According to rVV10, CdI2-type tin diselenide (+1.5% axial strain in the [11-20] direction) has a min. optical phonon freq. at Γ (imag. as negative) of 117.7 cm^-1.
According to WC, orthorhombic HfTaAl2 in Cmmm has a DOS within ~0.2 eV of E_F of 0.561 states/eV per atom and an average v_F of 5.022 10⁵ m/s.
At the optB88-vdW level, tetragonal ScPt2Ga in P4/mmm shows a mean atomic volume of 16.6 Å3/atom.
According to LDA, cubic Ba2LuSbO6 in Fm-3m has a calculated band gap of 3.53 eV.
According to r²SCAN, tetragonal Ca2CdSe2F2 in P-4m2 has a formation energy per atom of -2.66 eV/atom.
According to r²SCAN, Ni4SiAs3 in P-6m2 has a DOS within ~0.2 eV of E_F of 0.413 states/eV per atom.
According to r²SCAN, rhombohedral Hg2Zn3S2Te3 in R3m has a ρ_calc of 6.325 g/cm3, a mean distance to the closest neighbouring atom of 2.506 angstrom, a unit-cell edge length a of 4.259 angstrom and a mean Hg-site bond distance (CN = 4) of 2.716 angstrom.
At the r²SCAN level, tetragonal MgAl2Se4 in I-42m ((001) biaxial strain, ε = +3%) shows a min. optical phonon freq. at Γ (imag. as negative) of 96.97 cm^-1, an average ε_∞ of 4.949, a static refractive index n(0) averaged over directions of 2.225 and a signed birefringence (n_ε − n_ω) of -0.088.
According to r²SCAN, TaS in Cm has a ρ_calc of 10.79 g/cm3, a mean distance to the closest neighbouring atom of 2.442 angstrom, a unit-cell edge length a of 8.611 angstrom, a b-axis length of 3.214 angstrom, a lattice constant c of 4.888 angstrom and a conventional unit cell angle β of 104.3 deg. When TaS (phase not stated) is measured, the density is 9.2 g/cm³.
At the BLYP level, trigonal InGa3Al2As6 in P3m1 shows a calculated band gap of 0.00 eV.
At the PBEsol level, orthorhombic zinc metasilicate (ZnSiO3) in Ibam shows a calculated minimum direct energy gap of 3.584 eV.
At the r²SCAN level, orthorhombic Ti4TaV3Mn2 in Amm2 (+2% axial strain in the [100] direction) shows a min. optical phonon freq. at Γ (imag. as negative) of 80.50 cm^-1.
At the rSCAN level, cubic Ta2WTi in Fm-3m shows a DOS within ~0.2 eV of E_F of 1.404 states/eV per atom.
At the PET-OMat-S (machine-learned potential) level, NiAs-type titanium monosulfide shows a min. optical phonon freq. at Γ (imag. as negative) of 225.5 cm^-1.
At the r²SCAN level, rhombohedral HfSi5C6 in R3 shows a mean atomic volume of 11.1 Å3/atom.
According to rMS-RPBEl, orthorhombic In3Al2NSb4 in Imm2 (remark: doubtful: it includes the strain energy of another functional's geometry) has a formation energy per atom of -0.08 eV/atom.